[LAK on r²SCAN geometries] amorphous indium gallium oxide with an atomic In:Ga ratio of 1:5, O atom (bonded to 1 In and 2 Ga at 1.85 to 2.07 Å), defect-free, melt-quenched sample 7 (remark: such values missed their lab check; a learned potential made the glass): ¹⁷O QCC (C_Q) = 5.93 MHz
[r²SCAN with semicore states] amorphous indium zinc oxide with an atomic In:Zn ratio of 1:2, O atom (bonded to 2 In and 2 Zn at 1.96 to 2.23 Å), defect-free, melt-quenched sample 4 (remark: such values missed their lab check; a learned potential made the glass): ¹⁷O QCC (C_Q) = -2.37 MHz
[r2SCAN] amorphous In-Ga-Zn oxide (In:Ga:Zn = 2:1:1), O atom (bonded to 2 In and 1 Ga; to 3 In and 1 Ga without the defect; 2.68 Å from the defect) at an O vacancy holding two H (charge +2; as one H on metal and a hydroxyl; the missing O was bonded to 1 In, 2 Ga and 1 Zn; nearest metals Ga at 1.7 Å, Zn at 2.0 Å, In at 2.2 Å, Ga at 2.9 Å and In at 3.8 Å) (remark: such values missed their lab check; a learned potential made the glass): ¹⁷O QCC (C_Q) = 4.56 MHz, η (EFG) = 0.55
[HSE06 on r²SCAN geometries] amorphous InGaZnO4 (cooled at 3 K/ps), O atom (bonded to 1 In, 1 Ga and 2 Zn; 2.86 Å from the defect) at an O vacancy (charge +2; the missing O was bonded to 3 Ga; nearest metals Ga at 1.6 Å, Ga at 2.1 Å, Ga at 2.7 Å, Ga at 2.7 Å and In at 3.2 Å) (remark: such values missed their lab check; a learned potential made the glass; includes a lasting rearrangement of the glass): ¹⁷O QCC (C_Q) = -2.61 MHz
[r²SCAN with semicore states] amorphous gallium zinc oxide with an atomic Ga:Zn ratio of 5:1, O atom (bonded to 2 Ga and 1 Zn at 1.82 to 2.00 Å) (the higher in coupling of 2 such), defect-free, melt-quenched sample 8 (remark: such values missed their lab check; a learned potential made the glass): ¹⁷O QCC (C_Q) = 5.70 MHz
[LAK on r²SCAN geometries] amorphous In-Ga-Zn-O (In:Ga:Zn = 1:3:6), O atom (bonded to 2 Ga and 1 Zn; to 2 Ga and 2 Zn without the defect; 1.92 Å from the defect) at an O vacancy (charge +2; the missing O was bonded to 1 Ga and 3 Zn; nearest metals Ga at 2.0 Å, Zn at 2.1 Å, Zn at 2.7 Å, Zn at 2.8 Å and Ga at 3.4 Å) (remark: such values missed their lab check; a learned potential made the glass): ¹⁷O QCC (C_Q) = 5.52 MHz
[r²SCAN with semicore states] amorphous gallium zinc oxide with an atomic Ga:Zn ratio of 1:1, O atom (bonded to 1 Ga and 3 Zn at 1.82 to 2.06 Å), defect-free, melt-quenched sample 8 (remark: such values missed their lab check; a learned potential made the glass): ¹⁷O QCC (C_Q) = -3.26 MHz
[LAK on r²SCAN geometries] amorphous In-Zn oxide (In:Zn = 1:3), O atom (bonded to 3 In; 2.84 Å from the defect) at an O vacancy (charge 0; the missing O was bonded to 1 In and 3 Zn; nearest metals In at 1.7 Å, Zn at 1.8 Å, Zn at 2.1 Å, Zn at 2.5 Å and In at 3.3 Å) (remark: such values missed their lab check; a learned potential made the glass; it may ionize in a larger cell): ¹⁷O QCC (C_Q) = 3.96 MHz
[r2SCAN] amorphous In-Ga-Zn-O (In:Ga:Zn = 3:2:1), O atom (bonded to 2 In, 1 Ga and 1 Zn; to 1 In, 2 Ga and 1 Zn without the defect; 2.05 Å from the defect) at an O vacancy with one H 6.8 Å away (charge +1; as H on metal; the missing O was bonded to 2 In, 1 Ga and 1 Zn; the metals nearest to the vacant site are Zn at 1.9 Å, In at 1.9 Å, Ga at 2.3 Å, In at 2.5 Å and In at 3.4 Å) (remark: such values missed their lab check; a learned potential made the glass; includes a lasting rearrangement of the glass): ¹⁷O QCC (C_Q) = -1.66 MHz, η (EFG) = 0.88
[r2SCAN] amorphous indium zinc oxide with an atomic In:Zn ratio of 2:1, O atom (bonded to 3 In and 1 Zn; 3.45 Å from the defect) at an O vacancy (charge +2; the missing O was bonded to 4 In and 1 Zn; nearest metals Zn at 2.3 Å, In at 2.4 Å, In at 2.4 Å, In at 2.5 Å and In at 2.8 Å) (remark: such values missed their lab check; a learned potential made the glass; includes a lasting rearrangement of the glass): ¹⁷O QCC (C_Q) = 5.34 MHz, η (EFG) = 0.30
[HSE06 on r²SCAN geometries] amorphous In-Ga oxide (In:Ga = 3:1), O atom (bonded to 4 In; 3.12 Å from the defect) at interstitial H (charge +1; as a hydroxyl; nearest metals Ga at 2.5 Å, In at 2.5 Å, In at 2.6 Å, In at 2.6 Å and In at 3.1 Å) (remark: such values missed their lab check; a learned potential made the glass): ¹⁷O QCC (C_Q) = -3.10 MHz
[LAK on r²SCAN geometries] amorphous In-Ga-Zn-O (In:Ga:Zn = 1:1:2), O atom (bonded to 2 Ga and 1 Zn; 3.07 Å from the defect) (the lower in coupling of 2 such) at an O vacancy holding one H (charge +1; as H on metal; the missing O was bonded to 2 Ga and 1 Zn; nearest metals Ga at 1.7 Å, Zn at 2.1 Å, Ga at 2.4 Å, Zn at 3.5 Å and Zn at 3.6 Å) (remark: such values missed their lab check; a learned potential made the glass): ¹⁷O QCC (C_Q) = 4.70 MHz